HfFe4Al8 (I4/mmm), at 2.5 GPa by LDA -> volume per atom 13 Å³ per atom